With transition-state theory on optB88-vdW//r2SCAN+rVV10 (no better than guessing on published processes), we obtain for the initial uptake of SiH4 with no inhibitor on bare Si(100), with buckled dimers (p(2×2)) versus amorphous Si2N2O with 1.7 NH2, 3.4 OH and 3.4 NH per nm² (precursor at 10 Pa) (remark: r2SCAN+rVV10 missed its lab check on sticking probabilities; first steps on ideal surfaces, not a film's selectivity; one patch of a glass that a learned potential made; the slab has a lower form; this approach missed its lab check on selectivity) a log10 of the ratio of the uptake rate on bare Si to that on Si$_2$N$_2$O at 400 °C of 8.0 and a log10 of the ratio of the uptake rate on bare Si to that on Si$_2$N$_2$O at 500 °C of 6.8.